Simulation summary

Within DFT (PBE), SrCuP (space group P6₃/mmc) is found to have a density of states within about 0.2 eV of the Fermi energy of 0.080 states/eV per atom.
Within DFT (PBE), RuCoSi4 (space group P4/mmm) is found to have a density of states within about 0.2 eV of the Fermi energy of 0.440 states/eV per atom.
TaNbP2 (space group R-3m) was studied in r2SCAN meta-GGA, where its density of states within about 0.2 eV of the Fermi energy equals 0.715 states/eV per atom.
Within r2SCAN meta-GGA, ReNBr (space group P6̄m2) is found to have a density of states within about 0.2 eV of the Fermi energy of 0.645 states/eV per atom.
Within DFT (PBE), Fe₅Co₂PdNi₂ (space group P4/mmm) (at 2 GPa) is found to have a density of states within about 0.2 eV of the Fermi energy of 1.136 states/eV per atom, an electron spin polarization in an energy window around E_F of -73.57 % and a largest local spin magnetic moment μ_spin of 2.865 μB.
FePd₂PtNi₄ (space group P4mm) (+0.75% uniaxial strain along [001]) was studied in r2SCAN meta-GGA, where its density of states within about 0.2 eV of the Fermi energy equals 0.964 states/eV per atom, its electron spin polarization in an energy window around E_F equals -68.00 %, its largest local spin magnetic moment μ_spin equals 3.255 μB, its energy relative to the unstrained structure equals 0.333 meV/atom and its axial stress under uniaxial loading (tensile positive) equals 1.075 GPa.
ZrSeTe (space group R3m) (on the lattice of MoSeTe) was studied in DFT-LDA, where its density of states within about 0.2 eV of the Fermi energy equals 0.854 states/eV per atom and its mean Fermi speed equals 3.193 10⁵ m/s.
Hf₂CN (space group Pmmn) (-2.4% biaxial strain in the (100) plane) was studied in DFT (PBE), where its density of states within about 0.2 eV of the Fermi energy equals 0.198 states/eV per atom, its energy relative to the unstrained structure equals 27.10 meV/atom and its mean in-plane normal stress in the tension-positive convention equals -14.93 GPa.
Within SCAN, ZnSiSb₂ (space group P3m1) is found to have a density of states within about 0.2 eV of the Fermi energy of 0.284 states/eV per atom.
HfPdSe₄ (space group P2/m) (on the lattice of HfPdTe4) was studied in DFT (PBEsol), where its density of states within about 0.2 eV of the Fermi energy equals 0.272 states/eV per atom.
Within DFT (PBE), Nb₄AsP₃ (space group C2) (-3% uniaxial strain along [010]) (remark: doubtful) is found to have a density of states within about 0.2 eV of the Fermi energy of 0.120 states/eV per atom.
ZrAl3-type Pd₃Mg was studied in DFT (PBEsol), where its density of states within about 0.2 eV of the Fermi energy equals 0.883 states/eV per atom.
Sn6BiAs3 (space group R-3m) was studied in DFT (PBEsol) (remark: doubtful: the k-mesh, or the interpolation on it, may be too coarse), where its density of states within about 0.2 eV of the Fermi energy equals 0.278 states/eV per atom.
Within PBE+D3(BJ), WTaS₂Se₂ (space group P6̄m2) is found to have a density of states within about 0.2 eV of the Fermi energy of 0.453 states/eV per atom.
Within rev-vdW-DF2, W2Ta (space group Fmmm) (on the lattice of W2Mo) is found to have a density of states within about 0.2 eV of the Fermi energy of 0.422 states/eV per atom and a mean Fermi speed of 8.315 10⁵ m/s.
Within DFT-LDA, AgAl (space group P6̄m2) is found to have a density of states within about 0.2 eV of the Fermi energy of 0.263 states/eV per atom and a mean Fermi speed of 9.805 10⁵ m/s.